Calculated properties

We ran r2SCAN-L on Al2In3NP4 (Cm) and found that its electron effective mass m* is 0.12 m0. When the silver indium hafnium sulfide AgInHfS3 (Cmcm) is calculated with rMS-RPBEl, the electron effective mass m* is 0.36 m0.